Computed values

With r2SCAN, we obtain for a neutral Mn-on-Cl antisite in MnN4H8Cl2 (space group C2/m) (30-atom cell, from the pure elements) a formation energy E_f of 6.74 eV.
Calculations on Bi3As5Se12 (space group Pm) with LDA (remark: doubtful: it includes the strain energy of another functional's geometry) yield a Bi₂Se₃–As₂Se₃ mixing energy (Pnma endmembers as reference) of 28.13 meV per atom.
With HSE06, we obtain for the (110) facet of tetragonal VMo₄Ir₅ intermetallic (space group P4/mmm) (slab thickness = 7.7 Å) a computed bandgap of 0.00 eV.
With LDA, we obtain for Vac(Ba)⁰ in tetragonal BaRhAl₆ intermetallic (space group P4/mmm) (vs. pure elements, 32 atoms/cell) (remark: doubtful: it includes the strain energy of another functional's geometry) a formation energy E_f of 3.73 eV.
Calculations on Mg(Pd) in B20 PdAl (25% Mg-doped) with PBEsol yield a D(E) averaged from about 0.4 eV below to about 0.4 eV above E_F of 0.264 states/eV per atom.
With r2SCAN+rVV10, we obtain for Hf4S (space group P2/c) (remark: doubtful: it includes the strain energy of another functional's geometry) an E_form of -0.66 eV atom⁻¹.
Calculations on YPdZn (space group P-62m) with HSE06 yield a computed bandgap of 0.00 eV.
With PET-OMat-S (machine-learned potential), we obtain for La(In)⁰ (12-fold site) in tetragonal LaAuIn₅ intermetallic (space group P4/mmm) (vs. pure elements, 28 atoms/cell) a formation energy E_f of 0.47 eV.
With HSE06, we obtain for monoclinic BaEu₂Cu₆Al₃ intermetallic (space group C2/m) an E_form of -0.23 eV atom⁻¹.
Calculations on monoclinic TiIn₇As₅Sb₃ (space group Cm) (distant pair) with r2SCAN yield a computed HOMO-LUMO gap of 0.000 eV.
With PET-MAD-S 1.6 (machine-learned potential), we obtain for monoclinic ordered In₀.₈Al₀.₂P₀.₄Sb₀.₆ (space group C2) a compression modulus of 53 GPa.
Calculations on rhombohedral MgPd₄Sn₂ intermetallic (space group R3̄m) with r2SCAN yield an a-axis length of 4.461 angstrom, a cell length c of 21.88 angstrom, a theoretical density of 9.080 g/cm³, a ⟨d_NN⟩ of 2.701 angstrom and a minimum distance between any two atoms of 2.677 angstrom.
With HISS, we obtain for a neutral Ca vacancy (next to 2 Ca and 6 In) in Ca4In3 (space group R-3) (28-atom cell) a D(E) averaged from about 0.4 eV below to about 0.4 eV above E_F of 0.402 states/eV per atom.
Calculations on tetragonal LaTeSe₂O (space group P4/nmm) with PBEsol yield a D(E) averaged from about 0.2 eV below to about 0.2 eV above E_F of 0.153 states/eV per atom.
Calculations on the (110) facet of cubic MgAgBi intermetallic (space group F4̄3m) (slab thickness = 16.4 Å) with PBEsol yield a surface energy σ of 0.62 J m⁻².
With EAM (force field), we obtain for the (0001) surface of Ta2Mo3 (space group R-3m) (4.6 Å film) a surface energy σ of 2.68 J m⁻².